Relaxed structures from a DFT study of the reaction O-H* + SiH3(NiPr2) → O-SiH3* + HNiPr2 (first ligand exchange) on hydroxylated rutile SnO2(110), with 4.7 terminal OH and 4.7 bridging OH per nm²

They can include metastable forms and reference structures, such as a clean host or a free molecule. Learned potentials proposed many of the starting structures, and made any amorphous part.

A slab (H24O108Sn48), relaxed in r2SCAN+rVV10 with the first 90 atoms held:
180
Lattice="11.7086 0 0 4.0184 10.9974 0 0 0 32.5" pbc="T T F"
H 0.828 0.143 6.003
H 3.453 1.976 6.006
H 6.062 3.806 6
H 8.692 5.643 6.003
H 11.317 7.475 6.007
H 13.927 9.304 6.001
O 2.922 1.295 6.444
O 5.537 3.125 6.444
O 8.164 4.962 6.444
O 10.786 6.794 6.445
O 13.402 8.622 6.445
O 4.319 10.459 6.444
H 6.565 1.755 6.693
H 9.187 3.588 6.692
H 11.807 5.422 6.694
H 2.718 7.256 6.695
H 5.341 9.089 6.694
H 7.963 10.921 6.693
O 7.095 1.01 7.107
O 9.716 2.843 7.107
O 12.337 4.676 7.109
O 3.249 6.51 7.108
O 5.871 8.343 7.108
O 8.492 10.176 7.108
O 9.669 0.12 8.24
O 12.29 1.953 8.241
O 3.202 3.786 8.242
O 5.824 5.618 8.24
O 8.445 7.452 8.241
O 11.066 9.284 8.242
Sn 2.659 1.777 8.392
Sn 5.279 3.61 8.392
Sn 7.901 5.443 8.391
Sn 10.522 7.275 8.392
Sn 13.143 9.109 8.392
Sn 4.056 10.942 8.392
Sn 8.5 1.793 8.464
Sn 11.122 3.626 8.466
Sn 2.034 5.459 8.466
Sn 4.655 7.292 8.465
Sn 7.277 9.125 8.466
Sn 9.898 10.958 8.466
O 4.719 1.633 8.638
O 7.339 3.466 8.635
O 9.961 5.299 8.638
O 12.582 7.132 8.638
O 3.494 8.965 8.635
O 6.116 10.798 8.637
O 7.262 0.776 9.745
O 9.883 2.609 9.745
O 12.504 4.442 9.746
O 3.417 6.274 9.746
O 6.038 8.107 9.745
O 8.659 9.94 9.746
O 11.658 0.071 10.449
O 5.192 3.738 10.449
O 7.813 5.57 10.449
O 2.571 1.904 10.45
O 10.434 7.403 10.45
O 13.056 9.236 10.45
Sn 1.314 0.911 11.747
O 5.114 1.058 11.712
Sn 3.936 2.744 11.747
O 7.735 2.891 11.712
Sn 6.556 4.577 11.747
O 10.356 4.724 11.713
Sn 9.178 6.41 11.747
O 12.977 6.557 11.713
Sn 11.799 8.243 11.747
O 3.89 8.39 11.713
Sn 14.42 10.076 11.748
O 6.511 10.223 11.714
Sn 7.173 0.904 11.802
Sn 9.794 2.737 11.802
Sn 12.415 4.57 11.802
Sn 3.328 6.403 11.802
Sn 5.949 8.236 11.802
Sn 8.57 10.069 11.802
O 9.226 0.759 11.857
O 11.847 2.592 11.857
O 2.76 4.425 11.858
O 5.381 6.258 11.858
O 8.002 8.091 11.858
O 10.623 9.924 11.857
O 2.657 1.782 13.054
O 5.278 3.615 13.054
O 7.899 5.448 13.054
O 10.52 7.28 13.054
O 13.141 9.114 13.054
O 4.054 10.947 13.054
O 7.119 0.979 13.849
O 9.742 2.814 13.848
O 12.361 4.646 13.849
O 3.272 6.465 13.843
O 5.901 8.304 13.837
O 8.533 10.144 13.845
O 9.639 0.166 15.033
O 12.264 2.003 15.03
O 5.795 5.663 15.041
O 8.421 7.497 15.038
Sn 11.695 0.022 15.099
Sn 2.602 1.847 15.114
Sn 5.226 3.684 15.1
O 3.171 3.824 15.056
Sn 7.85 5.519 15.1
Sn 4.615 7.341 15.131
Sn 10.473 7.351 15.101
Sn 7.25 9.181 15.128
Sn 13.097 9.188 15.109
O 11.042 9.33 15.056
Sn 5.847 0.015 15.162
O 4.663 1.697 15.2
Sn 8.467 1.847 15.153
O 7.285 3.534 15.196
Sn 11.087 3.679 15.159
O 9.909 5.366 15.194
Sn 13.704 5.507 15.153
O 12.532 7.199 15.202
O 3.446 9.025 15.171
O 6.068 10.857 15.176
O 3.371 6.341 16.441
O 5.997 8.177 16.416
O 7.209 0.857 16.452
O 9.83 2.686 16.452
O 12.451 4.526 16.459
O 8.601 10.006 16.454
O 11.618 0.144 17.13
O 2.497 1.944 17.182
O 5.131 3.818 17.158
O 7.755 5.661 17.158
O 10.379 7.482 17.162
O 13.036 9.316 17.171
O 3.852 8.434 18.23
O 5.057 1.116 18.258
O 7.684 2.96 18.262
O 10.3 4.79 18.263
O 12.943 6.625 18.298
O 6.474 10.256 18.322
Sn 3.888 2.784 18.43
Sn 6.525 4.622 18.435
Sn 9.146 6.457 18.444
Sn 5.898 8.3 18.435
Sn 11.778 8.302 18.428
Sn 1.242 0.932 18.502
Sn 7.122 0.983 18.509
Sn 9.747 2.807 18.512
Sn 12.362 4.645 18.52
Sn 3.286 6.47 18.49
Sn 8.53 10.137 18.511
Sn 14.422 10.152 18.473
O 10.602 9.966 18.645
O 9.184 0.813 18.656
O 11.818 2.65 18.666
O 2.736 4.473 18.673
O 5.374 6.312 18.667
O 7.952 8.124 18.716
O 2.689 1.751 19.814
O 5.299 3.577 19.787
O 7.928 5.405 19.799
O 10.554 7.252 19.792
O 13.162 9.086 19.803
O 4.109 10.846 19.766
H 3.215 1.025 20.247
H 5.832 2.83 20.199
H 8.46 4.654 20.207
H 11.083 6.503 20.206
H 13.681 8.361 20.237
H 4.88 9.616 20.348
O 6.837 1.459 20.455
O 9.481 3.307 20.459
O 12.078 5.128 20.463
O 3.157 7.002 20.459
O 5.402 8.728 20.498
O 8.352 10.639 20.468
H 4.717 8.066 20.755
H 6.27 0.787 20.862
H 8.975 2.62 20.914
H 11.526 4.452 20.883
H 2.771 6.301 20.999
H 8.008 9.915 21.004

A slab (H26O108SiSn48), relaxed in r2SCAN+rVV10 with the first 90 atoms held:
183
Lattice="11.7086 0 0 4.0184 10.9974 0 0 0 32.5" pbc="T T F"
H 0.828 0.143 6.004
H 3.453 1.976 6.006
H 6.062 3.806 6
H 8.692 5.643 6.003
H 11.317 7.475 6.007
H 13.927 9.304 6.001
O 2.922 1.295 6.444
O 5.537 3.125 6.444
O 8.164 4.962 6.444
O 10.786 6.794 6.445
O 13.402 8.622 6.445
O 4.319 10.459 6.444
H 6.565 1.755 6.693
H 9.187 3.588 6.692
H 11.807 5.422 6.694
H 2.718 7.256 6.695
H 5.341 9.089 6.694
H 7.963 10.921 6.693
O 7.095 1.01 7.107
O 9.716 2.843 7.107
O 12.337 4.676 7.109
O 3.249 6.51 7.108
O 5.871 8.343 7.108
O 8.492 10.176 7.108
O 9.669 0.12 8.24
O 12.29 1.953 8.241
O 3.202 3.786 8.242
O 5.824 5.619 8.24
O 8.445 7.452 8.241
O 11.066 9.284 8.242
Sn 2.659 1.777 8.392
Sn 5.279 3.61 8.392
Sn 7.901 5.443 8.391
Sn 10.522 7.275 8.392
Sn 13.143 9.109 8.392
Sn 4.056 10.942 8.392
Sn 8.5 1.793 8.464
Sn 11.122 3.626 8.466
Sn 2.034 5.459 8.466
Sn 4.655 7.292 8.465
Sn 7.277 9.125 8.466
Sn 9.898 10.958 8.466
O 4.719 1.633 8.638
O 7.339 3.466 8.635
O 9.961 5.299 8.638
O 12.582 7.132 8.639
O 3.494 8.965 8.635
O 6.116 10.798 8.637
O 7.262 0.776 9.745
O 9.883 2.609 9.745
O 12.504 4.442 9.746
O 3.417 6.274 9.745
O 6.038 8.107 9.745
O 8.659 9.94 9.746
O 11.658 0.071 10.449
O 2.571 1.904 10.45
O 5.192 3.738 10.449
O 7.813 5.571 10.449
O 10.434 7.403 10.45
O 13.055 9.236 10.45
Sn 1.314 0.911 11.747
O 5.114 1.058 11.712
Sn 3.936 2.744 11.747
O 7.735 2.891 11.712
Sn 6.556 4.577 11.747
O 10.356 4.724 11.713
Sn 9.178 6.41 11.747
O 12.977 6.557 11.713
Sn 11.799 8.243 11.747
O 3.89 8.39 11.713
Sn 14.42 10.076 11.748
O 6.511 10.223 11.714
Sn 7.173 0.905 11.802
Sn 9.794 2.737 11.802
Sn 12.415 4.57 11.802
Sn 3.328 6.403 11.802
Sn 5.949 8.236 11.802
Sn 8.57 10.069 11.803
O 9.226 0.759 11.857
O 11.847 2.592 11.857
O 2.76 4.425 11.858
O 5.381 6.258 11.858
O 8.002 8.091 11.858
O 10.623 9.924 11.857
O 2.657 1.782 13.054
O 5.278 3.615 13.054
O 7.899 5.448 13.054
O 10.52 7.281 13.055
O 13.141 9.114 13.055
O 4.054 10.947 13.054
O 7.123 0.976 13.848
O 9.744 2.809 13.847
O 12.366 4.642 13.848
O 3.277 6.474 13.849
O 5.898 8.308 13.848
O 8.52 10.142 13.848
O 9.642 0.165 15.045
O 12.262 1.997 15.045
O 3.176 3.831 15.046
O 5.797 5.664 15.044
O 8.417 7.497 15.042
O 11.039 9.33 15.046
Sn 11.695 0.019 15.101
Sn 2.607 1.853 15.1
Sn 5.229 3.685 15.1
Sn 7.849 5.519 15.1
Sn 10.47 7.352 15.1
Sn 13.092 9.184 15.1
Sn 5.845 0.013 15.156
O 4.666 1.699 15.19
Sn 8.466 1.846 15.154
O 7.288 3.532 15.19
Sn 11.087 3.679 15.153
O 9.908 5.365 15.191
Sn 13.709 5.513 15.158
O 12.529 7.198 15.189
Sn 4.62 7.344 15.155
O 3.443 9.031 15.191
Sn 7.242 9.178 15.151
O 6.063 10.864 15.192
O 12.453 4.512 16.45
O 7.211 0.852 16.452
O 9.832 2.683 16.452
O 3.364 6.355 16.457
O 5.987 8.184 16.451
O 8.605 10.013 16.452
O 11.607 0.142 17.161
O 2.519 1.977 17.157
O 5.143 3.812 17.155
O 7.761 5.648 17.157
O 10.378 7.48 17.155
O 13.009 9.308 17.155
O 12.921 6.616 18.246
O 5.06 1.121 18.254
O 7.685 2.955 18.264
O 10.306 4.785 18.265
O 3.848 8.458 18.281
O 6.461 10.284 18.272
Sn 1.282 0.96 18.436
Sn 3.903 2.795 18.434
Sn 6.523 4.628 18.438
Sn 9.147 6.458 18.435
Sn 11.767 8.291 18.433
Sn 14.383 10.124 18.44
Sn 7.121 0.978 18.509
Sn 9.744 2.809 18.51
Sn 12.367 4.641 18.505
Sn 3.276 6.478 18.519
Sn 5.899 8.306 18.506
Sn 8.522 10.141 18.509
O 10.6 9.965 18.647
O 9.199 0.801 18.663
O 11.822 2.632 18.662
O 2.734 4.465 18.654
O 5.354 6.302 18.653
O 7.975 8.132 18.679
O 2.685 1.744 19.795
O 5.308 3.576 19.792
O 7.931 5.411 19.793
O 10.549 7.244 19.793
O 13.172 9.069 19.792
O 4.078 10.915 19.8
H 3.215 1.008 20.218
H 5.84 2.829 20.205
H 8.459 4.666 20.211
H 11.079 6.501 20.209
H 13.699 8.314 20.205
H 4.59 10.18 20.231
O 6.85 1.456 20.454
O 9.485 3.294 20.458
O 12.113 5.13 20.454
O 2.949 6.938 20.456
O 5.634 8.747 20.453
O 8.324 10.655 20.457
H 6.292 0.783 20.874
H 8.962 2.613 20.904
H 11.594 4.448 20.904
H 2.385 6.26 20.857
H 7.929 9.944 20.978
H 5.734 6.437 21.662
Si 5.815 7.903 21.848
H 7.164 8.226 22.406
H 4.792 8.358 22.821

A slab (H26O108SiSn48), relaxed in r2SCAN+rVV10 with the first 90 atoms held:
183
Lattice="11.7086 0 0 4.0184 10.9974 0 0 0 32.5" pbc="T T F"
H 0.828 0.143 6.004
H 3.453 1.976 6.006
H 6.062 3.806 6
H 8.692 5.643 6.003
H 11.317 7.475 6.007
H 13.927 9.304 6.001
O 2.922 1.295 6.444
O 5.537 3.125 6.444
O 8.164 4.962 6.444
O 10.786 6.794 6.445
O 13.402 8.622 6.445
O 4.319 10.459 6.444
H 6.565 1.755 6.693
H 9.187 3.588 6.692
H 11.807 5.422 6.694
H 2.718 7.256 6.695
H 5.341 9.089 6.694
H 7.963 10.921 6.693
O 7.095 1.01 7.107
O 9.716 2.843 7.107
O 12.337 4.676 7.109
O 3.249 6.51 7.108
O 5.871 8.343 7.108
O 8.492 10.176 7.108
O 9.669 0.12 8.24
O 12.29 1.953 8.241
O 3.202 3.786 8.242
O 5.824 5.619 8.24
O 8.445 7.452 8.241
O 11.066 9.284 8.242
Sn 2.659 1.777 8.392
Sn 5.279 3.61 8.392
Sn 7.901 5.443 8.391
Sn 10.522 7.275 8.392
Sn 13.143 9.109 8.392
Sn 4.056 10.942 8.392
Sn 8.5 1.793 8.464
Sn 11.122 3.626 8.466
Sn 2.034 5.459 8.466
Sn 4.655 7.292 8.465
Sn 7.277 9.125 8.466
Sn 9.898 10.958 8.466
O 4.719 1.633 8.638
O 7.339 3.466 8.635
O 9.961 5.299 8.638
O 12.582 7.132 8.639
O 3.494 8.965 8.635
O 6.116 10.798 8.637
O 7.262 0.776 9.745
O 9.883 2.609 9.745
O 12.504 4.442 9.746
O 3.417 6.274 9.745
O 6.038 8.107 9.745
O 8.659 9.94 9.746
O 11.658 0.071 10.449
O 2.571 1.904 10.45
O 5.192 3.738 10.449
O 7.813 5.571 10.449
O 10.434 7.403 10.45
O 13.055 9.236 10.45
Sn 1.314 0.911 11.747
O 5.114 1.058 11.712
Sn 3.936 2.744 11.747
O 7.735 2.891 11.712
Sn 6.556 4.577 11.747
O 10.356 4.724 11.713
Sn 9.178 6.41 11.747
O 12.977 6.557 11.713
Sn 11.799 8.243 11.747
O 3.89 8.39 11.713
Sn 14.42 10.076 11.748
O 6.511 10.223 11.714
Sn 7.173 0.905 11.802
Sn 9.794 2.737 11.802
Sn 12.415 4.57 11.802
Sn 3.328 6.403 11.802
Sn 5.949 8.236 11.802
Sn 8.57 10.069 11.803
O 9.226 0.759 11.857
O 11.847 2.592 11.857
O 2.76 4.425 11.858
O 5.381 6.258 11.858
O 8.002 8.091 11.858
O 10.623 9.924 11.857
O 2.657 1.782 13.054
O 5.278 3.615 13.054
O 7.899 5.448 13.054
O 10.52 7.281 13.055
O 13.141 9.114 13.055
O 4.054 10.947 13.054
O 7.12 0.976 13.847
O 9.746 2.81 13.846
O 12.367 4.641 13.85
O 5.896 8.307 13.847
O 8.52 10.144 13.848
O 3.276 6.474 13.851
O 9.641 0.163 15.045
O 12.264 1.998 15.047
O 3.175 3.831 15.048
O 5.795 5.665 15.045
O 8.418 7.498 15.041
O 11.037 9.33 15.044
Sn 11.694 0.022 15.101
Sn 8.466 1.846 15.147
Sn 2.607 1.853 15.1
Sn 5.229 3.686 15.099
Sn 7.848 5.52 15.1
Sn 10.471 7.351 15.1
Sn 7.242 9.177 15.146
Sn 13.091 9.183 15.099
Sn 5.844 0.013 15.157
O 4.666 1.698 15.187
O 7.288 3.533 15.19
Sn 11.088 3.681 15.158
O 9.907 5.364 15.187
Sn 13.707 5.512 15.162
O 12.529 7.197 15.188
Sn 4.618 7.345 15.156
O 3.443 9.032 15.189
O 6.063 10.863 15.195
O 7.211 0.853 16.448
O 9.833 2.673 16.444
O 5.995 8.183 16.448
O 12.451 4.52 16.459
O 3.362 6.358 16.46
O 8.599 10.014 16.453
O 11.611 0.143 17.162
O 2.522 1.971 17.16
O 5.139 3.816 17.153
O 7.752 5.66 17.156
O 10.383 7.481 17.155
O 13.007 9.297 17.154
O 5.057 1.125 18.242
O 10.292 4.778 18.225
O 7.685 2.956 18.256
O 12.93 6.618 18.287
O 3.866 8.472 18.253
O 6.462 10.282 18.315
Sn 1.279 0.964 18.436
Sn 3.901 2.801 18.437
Sn 6.523 4.626 18.432
Sn 9.15 6.456 18.434
Sn 11.766 8.288 18.448
Sn 14.38 10.12 18.432
Sn 7.12 0.98 18.503
Sn 9.742 2.807 18.497
Sn 12.358 4.644 18.526
Sn 3.272 6.477 18.52
Sn 5.903 8.302 18.498
Sn 8.528 10.146 18.508
O 10.603 9.966 18.641
O 9.197 0.8 18.661
O 11.817 2.628 18.657
O 2.727 4.467 18.655
O 5.354 6.299 18.667
O 7.975 8.136 18.687
O 2.681 1.751 19.797
O 5.314 3.574 19.788
O 7.927 5.413 19.793
O 10.549 7.23 19.792
O 13.177 9.071 19.791
O 4.069 10.921 19.804
H 3.201 1.028 20.24
H 5.85 2.822 20.194
H 8.454 4.668 20.209
H 11.079 6.461 20.2
H 13.707 8.307 20.197
H 4.568 10.201 20.256
O 6.837 1.461 20.447
O 9.486 3.302 20.446
O 11.966 5.096 20.446
O 2.94 6.965 20.444
O 5.594 8.638 20.481
O 8.383 10.681 20.457
H 6.245 0.799 20.838
H 11.374 4.423 20.817
H 3.773 7.259 20.835
H 8.989 2.612 20.909
H 8.215 9.928 21.038
Si 6.311 8.08 21.841
H 7.797 8.208 21.778
H 5.986 6.65 22.075
H 5.823 8.895 22.982

A slab (H26O108SiSn48), relaxed in r2SCAN+rVV10 with the first 90 atoms held:
183
Lattice="11.7086 0 0 4.0184 10.9974 0 0 0 32.5" pbc="T T F"
H 0.828 0.143 6.003
H 3.453 1.976 6.006
H 6.062 3.806 6
H 8.692 5.643 6.003
H 11.317 7.475 6.007
H 13.927 9.304 6.001
O 2.922 1.295 6.444
O 5.537 3.125 6.444
O 8.164 4.962 6.444
O 10.786 6.794 6.445
O 13.402 8.622 6.445
O 4.319 10.459 6.444
H 6.565 1.755 6.693
H 9.187 3.588 6.692
H 11.807 5.422 6.694
H 2.718 7.256 6.695
H 5.341 9.089 6.694
H 7.963 10.921 6.693
O 7.095 1.01 7.107
O 9.716 2.843 7.107
O 12.337 4.676 7.109
O 3.249 6.51 7.108
O 5.871 8.343 7.108
O 8.492 10.176 7.108
O 9.669 0.12 8.24
O 12.29 1.953 8.241
O 3.202 3.786 8.242
O 5.824 5.618 8.24
O 8.445 7.452 8.241
O 11.066 9.284 8.242
Sn 2.659 1.777 8.392
Sn 5.279 3.61 8.392
Sn 7.901 5.443 8.391
Sn 10.522 7.275 8.392
Sn 13.143 9.109 8.392
Sn 4.056 10.942 8.392
Sn 8.5 1.793 8.464
Sn 11.122 3.626 8.466
Sn 2.034 5.459 8.466
Sn 4.655 7.292 8.465
Sn 7.277 9.125 8.466
Sn 9.898 10.958 8.466
O 4.719 1.633 8.638
O 7.339 3.466 8.635
O 9.961 5.299 8.638
O 12.582 7.132 8.638
O 3.494 8.965 8.635
O 6.116 10.798 8.637
O 7.262 0.776 9.745
O 9.883 2.609 9.745
O 12.504 4.442 9.746
O 3.417 6.274 9.746
O 6.038 8.107 9.745
O 8.659 9.94 9.746
O 11.658 0.071 10.449
O 5.192 3.738 10.449
O 7.813 5.57 10.449
O 2.571 1.904 10.45
O 10.434 7.403 10.45
O 13.056 9.236 10.45
Sn 1.314 0.911 11.747
O 5.114 1.058 11.712
Sn 3.936 2.744 11.747
O 7.735 2.891 11.712
Sn 6.556 4.577 11.747
O 10.356 4.724 11.713
Sn 9.178 6.41 11.747
O 12.977 6.557 11.713
Sn 11.799 8.243 11.747
O 3.89 8.39 11.713
Sn 14.42 10.076 11.748
O 6.511 10.223 11.714
Sn 7.173 0.904 11.802
Sn 9.794 2.737 11.802
Sn 12.415 4.57 11.802
Sn 3.328 6.403 11.802
Sn 5.949 8.236 11.802
Sn 8.57 10.069 11.802
O 9.226 0.759 11.857
O 11.847 2.592 11.857
O 2.76 4.425 11.858
O 5.381 6.258 11.858
O 8.002 8.091 11.858
O 10.623 9.924 11.857
O 2.657 1.782 13.054
O 5.278 3.615 13.054
O 7.899 5.448 13.054
O 10.52 7.28 13.054
O 13.141 9.114 13.054
O 4.054 10.947 13.054
O 7.123 0.975 13.848
O 9.744 2.808 13.847
O 12.366 4.641 13.847
O 3.278 6.474 13.848
O 5.898 8.307 13.847
O 8.521 10.141 13.847
O 9.643 0.164 15.044
O 12.263 1.996 15.045
O 3.176 3.831 15.046
O 5.797 5.663 15.044
O 8.418 7.496 15.043
O 11.04 9.329 15.045
Sn 11.695 0.018 15.101
Sn 2.608 1.853 15.099
Sn 5.23 3.685 15.1
Sn 7.85 5.518 15.1
Sn 10.471 7.351 15.099
Sn 13.093 9.183 15.099
Sn 5.845 0.012 15.156
O 4.667 1.698 15.188
Sn 8.467 1.845 15.154
O 7.289 3.531 15.189
Sn 11.087 3.678 15.153
O 9.909 5.364 15.189
Sn 13.709 5.512 15.157
O 12.529 7.197 15.187
Sn 4.621 7.343 15.155
O 3.444 9.03 15.19
Sn 7.242 9.177 15.152
O 6.064 10.863 15.191
O 12.454 4.511 16.449
O 7.211 0.851 16.451
O 9.832 2.682 16.452
O 3.365 6.355 16.455
O 5.988 8.183 16.451
O 8.606 10.013 16.451
O 11.608 0.141 17.161
O 2.521 1.976 17.155
O 5.144 3.811 17.155
O 7.762 5.646 17.156
O 10.38 7.479 17.154
O 13.01 9.307 17.154
O 12.922 6.616 18.246
O 5.061 1.12 18.256
O 7.685 2.954 18.265
O 10.307 4.784 18.263
O 3.849 8.457 18.283
O 6.46 10.281 18.271
Sn 1.283 0.959 18.434
Sn 3.904 2.793 18.433
Sn 6.524 4.626 18.437
Sn 9.148 6.457 18.434
Sn 11.768 8.29 18.433
Sn 14.384 10.122 18.44
Sn 7.122 0.977 18.509
Sn 9.745 2.808 18.51
Sn 12.367 4.64 18.505
Sn 3.276 6.477 18.516
Sn 5.9 8.304 18.508
Sn 8.522 10.14 18.508
O 5.354 6.3 18.65
O 10.6 9.964 18.649
O 9.2 0.8 18.661
O 11.823 2.631 18.66
O 2.734 4.464 18.653
O 7.977 8.131 18.675
O 2.687 1.742 19.794
O 5.308 3.576 19.792
O 7.932 5.411 19.793
O 10.551 7.242 19.793
O 13.172 9.069 19.791
O 4.079 10.916 19.8
H 3.218 1.003 20.213
H 5.84 2.83 20.206
H 8.46 4.666 20.21
H 11.081 6.498 20.207
H 13.7 8.314 20.204
H 4.591 10.183 20.233
O 6.856 1.456 20.455
O 9.488 3.293 20.457
O 12.113 5.127 20.453
O 2.955 6.939 20.453
O 5.648 8.743 20.457
O 8.312 10.649 20.456
H 6.306 0.781 20.881
H 8.964 2.613 20.903
H 11.591 4.446 20.901
H 2.397 6.26 20.861
H 7.879 9.946 20.958
H 5.699 6.413 21.628
Si 5.743 7.876 21.849
H 7.045 8.207 22.5
H 4.653 8.297 22.76

A slab (H26O108SiSn48), relaxed in r2SCAN+rVV10 with the first 90 atoms held:
183
Lattice="11.7086 0 0 4.0184 10.9974 0 0 0 32.5" pbc="T T F"
H 0.828 0.143 6.003
H 3.453 1.976 6.006
H 6.062 3.806 6
H 8.692 5.643 6.003
H 11.317 7.475 6.007
H 13.927 9.304 6.001
O 2.922 1.295 6.444
O 5.537 3.125 6.444
O 8.164 4.962 6.444
O 10.786 6.794 6.445
O 13.402 8.622 6.445
O 4.319 10.459 6.444
H 6.565 1.755 6.693
H 9.187 3.588 6.692
H 11.807 5.422 6.694
H 2.718 7.256 6.695
H 5.341 9.089 6.694
H 7.963 10.921 6.693
O 7.095 1.01 7.107
O 9.716 2.843 7.107
O 12.337 4.676 7.109
O 3.249 6.51 7.108
O 5.871 8.343 7.108
O 8.492 10.176 7.108
O 9.669 0.12 8.24
O 12.29 1.953 8.241
O 3.202 3.786 8.242
O 5.824 5.618 8.24
O 8.445 7.452 8.241
O 11.066 9.284 8.242
Sn 2.659 1.777 8.392
Sn 5.279 3.61 8.392
Sn 7.901 5.443 8.391
Sn 10.522 7.275 8.392
Sn 13.143 9.109 8.392
Sn 4.056 10.942 8.392
Sn 8.5 1.793 8.464
Sn 11.122 3.626 8.466
Sn 2.034 5.459 8.466
Sn 4.655 7.292 8.465
Sn 7.277 9.125 8.466
Sn 9.898 10.958 8.466
O 4.719 1.633 8.638
O 7.339 3.466 8.635
O 9.961 5.299 8.638
O 12.582 7.132 8.638
O 3.494 8.965 8.635
O 6.116 10.798 8.637
O 7.262 0.776 9.745
O 9.883 2.609 9.745
O 12.504 4.442 9.746
O 3.417 6.274 9.746
O 6.038 8.107 9.745
O 8.659 9.94 9.746
O 11.658 0.071 10.449
O 5.192 3.738 10.449
O 7.813 5.57 10.449
O 2.571 1.904 10.45
O 10.434 7.403 10.45
O 13.056 9.236 10.45
Sn 1.314 0.911 11.747
O 5.114 1.058 11.712
Sn 3.936 2.744 11.747
O 7.735 2.891 11.712
Sn 6.556 4.577 11.747
O 10.356 4.724 11.713
Sn 9.178 6.41 11.747
O 12.977 6.557 11.713
Sn 11.799 8.243 11.747
O 3.89 8.39 11.713
Sn 14.42 10.076 11.748
O 6.511 10.223 11.714
Sn 7.173 0.904 11.802
Sn 9.794 2.737 11.802
Sn 12.415 4.57 11.802
Sn 3.328 6.403 11.802
Sn 5.949 8.236 11.802
Sn 8.57 10.069 11.802
O 9.226 0.759 11.857
O 11.847 2.592 11.857
O 2.76 4.425 11.858
O 5.381 6.258 11.858
O 8.002 8.091 11.858
O 10.623 9.924 11.857
O 2.657 1.782 13.054
O 5.278 3.615 13.054
O 7.899 5.448 13.054
O 10.52 7.28 13.054
O 13.141 9.114 13.054
O 4.054 10.947 13.054
O 7.123 0.975 13.848
O 9.744 2.808 13.847
O 12.366 4.642 13.848
O 3.277 6.474 13.849
O 5.898 8.308 13.848
O 8.521 10.141 13.848
O 9.643 0.165 15.044
O 12.262 1.996 15.044
O 3.176 3.831 15.046
O 5.797 5.663 15.044
O 8.417 7.496 15.042
O 11.039 9.329 15.045
Sn 11.695 0.019 15.101
Sn 2.607 1.853 15.099
Sn 5.229 3.685 15.1
Sn 7.849 5.518 15.1
Sn 10.47 7.351 15.099
Sn 13.093 9.184 15.099
Sn 5.845 0.013 15.156
O 4.666 1.698 15.188
Sn 8.466 1.846 15.154
O 7.288 3.532 15.189
Sn 11.087 3.678 15.152
O 9.908 5.364 15.191
Sn 13.709 5.513 15.158
O 12.529 7.197 15.188
Sn 4.621 7.344 15.155
O 3.443 9.03 15.19
Sn 7.242 9.178 15.151
O 6.063 10.863 15.191
O 12.453 4.512 16.449
O 7.211 0.852 16.452
O 9.832 2.683 16.452
O 3.364 6.356 16.456
O 5.988 8.184 16.451
O 8.605 10.012 16.452
O 11.608 0.142 17.161
O 2.519 1.977 17.156
O 5.143 3.812 17.155
O 7.761 5.647 17.157
O 10.379 7.479 17.155
O 13.01 9.307 17.155
O 12.921 6.616 18.245
O 5.06 1.12 18.252
O 7.685 2.954 18.266
O 10.307 4.784 18.264
O 3.849 8.458 18.284
O 6.461 10.283 18.272
Sn 1.283 0.96 18.435
Sn 3.904 2.794 18.433
Sn 6.523 4.627 18.438
Sn 9.148 6.457 18.434
Sn 11.768 8.29 18.433
Sn 14.383 10.123 18.441
Sn 7.121 0.977 18.509
Sn 9.744 2.808 18.51
Sn 12.367 4.641 18.504
Sn 3.275 6.478 18.518
Sn 5.9 8.305 18.506
Sn 8.522 10.141 18.508
O 10.599 9.964 18.649
O 9.199 0.801 18.663
O 11.822 2.632 18.661
O 2.734 4.465 18.654
O 5.354 6.301 18.653
O 7.976 8.132 18.68
O 2.687 1.744 19.794
O 5.308 3.575 19.792
O 7.932 5.412 19.794
O 10.551 7.242 19.793
O 13.172 9.068 19.791
O 4.078 10.917 19.801
H 3.218 1.006 20.214
H 5.839 2.827 20.205
H 8.46 4.666 20.21
H 11.082 6.498 20.207
H 13.7 8.313 20.204
H 4.589 10.186 20.235
O 6.847 1.451 20.455
O 9.487 3.294 20.457
O 12.114 5.129 20.453
O 2.949 6.939 20.454
O 5.645 8.744 20.454
O 8.32 10.661 20.456
H 6.287 0.779 20.872
H 8.967 2.612 20.905
H 11.594 4.447 20.902
H 2.388 6.26 20.859
H 7.911 9.956 20.975
H 5.732 6.431 21.658
Si 5.788 7.897 21.852
H 7.113 8.238 22.457
H 4.731 8.336 22.794
